First-principles data

crystal  case  theory  remark  C_Q (e²qQ/h) of ¹⁷O [MHz]  electric field gradient asymmetry parameter
low-density a-InGaZnO4 (ρ = 5.24 g/cm³)  O atom (bonded to 1 In, 1 Ga and 1 Zn; 3.07 Å from the defect) at an O vacancy holding two H (charge 0; as two H on metals; the missing O was bonded to 2 In and 2 Zn; nearest metals In at 1.9 Å, In at 2.2 Å, Zn at 2.3 Å, Zn at 2.3 Å and Ga at 3.4 Å)  r²SCAN  such values missed their lab check; a learned potential made the glass  -4.60  0.73